## BiRbSiS$_{4}$ [P2$_{1}$/c]
r²SCAN+rVV10 results
4p-projected electron count per Rb site in the occupied bands: 6.0
DOS-weighted average of E − E$_{VBM}$ over occupied Rb 4p states: -9.94 eV
6s-projected electron count per Bi site in the occupied bands: 2.0
DOS-weighted average of E − E$_{VBM}$ over occupied Bi 6s states: -9.49 eV
6p-projected electron count per Bi site in the occupied bands: 2.1
3p-projected electron count per Si site in the occupied bands: 2.2

## Al$_{2}$MoV$_{5}$ [I4/mmm]
DFT-r2SCAN results
3d-projected electron count per V site in the occupied bands: 3.9
occupied V 3d band center relative to the Fermi level: -1.71 eV
4d-projected electron count per Mo site in the occupied bands: 5.4
occupied Mo 4d band center relative to the Fermi level: -2.52 eV
3p-projected electron count per Al site in the occupied bands: 2.5
occupied Al 3p band center relative to the Fermi level: -3.05 eV

## Sn$_{2}$BaF$_{6}$ [C2/c]
DFT-r2SCAN results
2p-projected electron count per F site in the occupied bands: 5.7
DOS-weighted average of E − E$_{VBM}$ over occupied F 2p states: -3.69 eV

## Au$_{2}$Th [P6/mmm]
DFT-r2SCAN results
6d-projected electron count per Th site in the occupied bands: 3.0
occupied Th 6d band center relative to the Fermi level: -2.72 eV
5f-projected electron count per Th site in the occupied bands: 0.5
occupied Th 5f band center relative to the Fermi level: -2.15 eV
5d-projected electron count per Au site in the occupied bands: 9.5
occupied Au 5d band center relative to the Fermi level: -4.90 eV

## Gd$_{5}$O$_{10}$Te$_{2}$Cl$_{3}$ [C2/m]
DFT-r2SCAN results
5d-projected electron count per Gd site in the occupied bands: 1.2
DOS-weighted average of E − E$_{VBM}$ over occupied Gd 5d states: -2.41 eV
4f-projected electron count per Gd site in the occupied bands: 7.1
DOS-weighted average of E − E$_{VBM}$ over occupied Gd 4f states: -2.41 eV
5s-projected electron count per Te site in the occupied bands: 1.3
DOS-weighted average of E − E$_{VBM}$ over occupied Te 5s states: -8.17 eV

## InSr$_{3}$As$_{3}$ [Pnma]
r²SCAN+rVV10 results
5s-projected electron count per In site in the occupied bands: 1.1
DOS-weighted average of E − E$_{VBM}$ over occupied In 5s states: -6.15 eV
5p-projected electron count per In site in the occupied bands: 1.9
4s-projected electron count per As site in the occupied bands: 1.7
DOS-weighted average of E − E$_{VBM}$ over occupied As 4s states: -9.87 eV
4p-projected electron count per As site in the occupied bands: 4.5

## AlZnV$_{2}$ [P4/mmm]
DFT-r2SCAN results
3d-projected electron count per V site in the occupied bands: 4.1
occupied V 3d band center relative to the Fermi level: -1.85 eV
3d-projected electron count per Zn site in the occupied bands: 9.9
occupied Zn 3d band center relative to the Fermi level: -7.53 eV
3p-projected electron count per Al site in the occupied bands: 2.5
occupied Al 3p band center relative to the Fermi level: -3.89 eV

## Al$_{4}$Co$_{2}$Mn [R$\bar{3}$m]
DFT-r2SCAN results
3d-projected electron count per Mn site in the occupied bands: 5.8
occupied Mn 3d band center relative to the Fermi level: -2.84 eV
3d-projected electron count per Co site in the occupied bands: 8.1
occupied Co 3d band center relative to the Fermi level: -1.63 eV
3p-projected electron count per Al site in the occupied bands: 2.3
occupied Al 3p band center relative to the Fermi level: -3.71 eV

## Nb2Ni5Te6 [P-1]
DFT-r2SCAN results
3d-projected electron count per Ni site in the occupied bands: 8.9
occupied Ni 3d band center relative to the Fermi level: -1.88 eV
4d-projected electron count per Nb site in the occupied bands: 4.4
occupied Nb 4d band center relative to the Fermi level: -2.79 eV
5s-projected electron count per Te site in the occupied bands: 1.8
occupied Te 5s band center relative to the Fermi level: -11.83 eV

## TbPr$_{2}$Cs$_{3}$Te$_{6}$ [C2/m]
r²SCAN+rVV10 results
5p-projected electron count per Cs site in the occupied bands: 6.0
DOS-weighted average of E − E$_{VBM}$ over occupied Cs 5p states: -8.56 eV
5d-projected electron count per Pr site in the occupied bands: 1.8
5d-projected electron count per Tb site in the occupied bands: 1.8
5s-projected electron count per Te site in the occupied bands: 1.7
DOS-weighted average of E − E$_{VBM}$ over occupied Te 5s states: -10.04 eV

## HfCo2RuB [P4/mmm]
DFT-r2SCAN results
2p-projected electron count per B site in the occupied bands: 2.7
occupied B 2p band center relative to the Fermi level: -4.82 eV

## C$_{10}$H$_{18}$Cl$_{4}$CoN$_{2}$O$_{2}$ [P$\bar{1}$]
r²SCAN+rVV10 results
2p-projected electron count per C site in the occupied bands: 2.7
DOS-weighted average of E − E$_{VBM}$ over occupied C 2p states: -5.77 eV
2p-projected electron count per O site in the occupied bands: 4.8
DOS-weighted average of E − E$_{VBM}$ over occupied O 2p states: -5.24 eV
3p-projected electron count per Cl site in the occupied bands: 5.6
DOS-weighted average of E − E$_{VBM}$ over occupied Cl 3p states: -2.59 eV

## L21 InCu$_{2}$Tb
DFT-r2SCAN results
5p-projected electron count per In site in the occupied bands: 2.6
occupied In 5p band center relative to the Fermi level: -2.52 eV

## UAu$_{2}$Tl$_{2}$Te$_{4}$ [C2/m]
r²SCAN+rVV10 results
5f-projected electron count per U site in the occupied bands: 3.0
DOS-weighted average of E − E$_{VBM}$ over occupied U 5f states: -0.75 eV
5s-projected electron count per Te site in the occupied bands: 1.7
DOS-weighted average of E − E$_{VBM}$ over occupied Te 5s states: -11.37 eV
5p-projected electron count per Te site in the occupied bands: 4.3
DOS-weighted average of E − E$_{VBM}$ over occupied Te 5p states: -2.79 eV

## SnIrBaGe [P4/nmm]
DFT-r2SCAN results
5p-projected electron count per Ba site in the occupied bands: 6.0
occupied Ba 5p band center relative to the Fermi level: -13.97 eV
5d-projected electron count per Ir site in the occupied bands: 8.1
occupied Ir 5d band center relative to the Fermi level: -3.01 eV
5s-projected electron count per Sn site in the occupied bands: 1.5
occupied Sn 5s band center relative to the Fermi level: -7.01 eV

## VPdPt2 [P4/mmm]
DFT-r2SCAN results
3d-projected electron count per V site in the occupied bands: 3.7
occupied V 3d band center relative to the Fermi level: -2.07 eV
4d-projected electron count per Pd site in the occupied bands: 9.2
occupied Pd 4d band center relative to the Fermi level: -3.42 eV
5d-projected electron count per Pt site in the occupied bands: 9.0
occupied Pt 5d band center relative to the Fermi level: -3.68 eV

## Sn$_{2}$CdCe [P4/mmm]
DFT-r2SCAN results
5d-projected electron count per Ce site in the occupied bands: 2.7
occupied Ce 5d band center relative to the Fermi level: -2.50 eV
4f-projected electron count per Ce site in the occupied bands: 1.1
occupied Ce 4f band center relative to the Fermi level: -0.51 eV
4d-projected electron count per Cd site in the occupied bands: 9.9
occupied Cd 4d band center relative to the Fermi level: -9.22 eV

## NpRb$_{3}$F$_{7}$ [Cm]
r²SCAN+U results
2p-projected electron count per F site in the occupied bands: 5.6
DOS-weighted average of E − E$_{VBM}$ over occupied F 2p states: -3.22 eV

## BiYbCl$_{6}$ [C2]
r²SCAN+rVV10 results
3p-projected electron count per Cl site in the occupied bands: 5.4
DOS-weighted average of E − E$_{VBM}$ over occupied Cl 3p states: -1.69 eV

## C$_{4}$H$_{4}$O$_{4}$ [Pc]
r²SCAN+rVV10 results
2p-projected electron count per C site in the occupied bands: 2.4
DOS-weighted average of E − E$_{VBM}$ over occupied C 2p states: -4.78 eV
1s-projected electron count per H site in the occupied bands: 0.5
DOS-weighted average of E − E$_{VBM}$ over occupied H 1s states: -6.02 eV
2p-projected electron count per O site in the occupied bands: 4.7
DOS-weighted average of E − E$_{VBM}$ over occupied O 2p states: -3.27 eV

## Pt$_{4}$NiLa$_{2}$Sb$_{3}$ [P$\bar{4}$m2]
DFT-r2SCAN results
5d-projected electron count per Pt site in the occupied bands: 9.1
occupied Pt 5d band center relative to the Fermi level: -3.67 eV
5s-projected electron count per Sb site in the occupied bands: 1.5
occupied Sb 5s band center relative to the Fermi level: -10.47 eV
5p-projected electron count per Sb site in the occupied bands: 3.4
occupied Sb 5p band center relative to the Fermi level: -4.18 eV

## Au$_{4}$PdBa$_{2}$Ge$_{3}$ [P$\bar{4}$m2]
DFT-r2SCAN results
5p-projected electron count per Ba site in the occupied bands: 6.0
occupied Ba 5p band center relative to the Fermi level: -13.35 eV
4d-projected electron count per Pd site in the occupied bands: 9.5
occupied Pd 4d band center relative to the Fermi level: -2.07 eV
5d-projected electron count per Au site in the occupied bands: 9.6
occupied Au 5d band center relative to the Fermi level: -4.77 eV

## Rh$_{2}$FeBa$_{4}$O$_{9}$ [P321]
r²SCAN+U results
2p-projected electron count per O site in the occupied bands: 5.1
DOS-weighted average of E − E$_{VBM}$ over occupied O 2p states: -3.12 eV

## Ba$_{2}$GeO$_{4}$ [P2$_{1}$/m]
DFT-r2SCAN results
5p-projected electron count per Ba site in the occupied bands: 5.9
DOS-weighted average of E − E$_{VBM}$ over occupied Ba 5p states: -10.40 eV
4s-projected electron count per Ge site in the occupied bands: 0.5
DOS-weighted average of E − E$_{VBM}$ over occupied Ge 4s states: -5.71 eV
4p-projected electron count per Ge site in the occupied bands: 1.0
DOS-weighted average of E − E$_{VBM}$ over occupied Ge 4p states: -2.89 eV